DFT results

r2SCAN gives the beta-Ga₂O₃ (-312) twin GB (remark: a lower structure may exist) a shortest Ga-Ga distance of 2.78 Å, a closest Ga-O distance of 1.81 Å and a shortest O-O distance of 2.49 Å.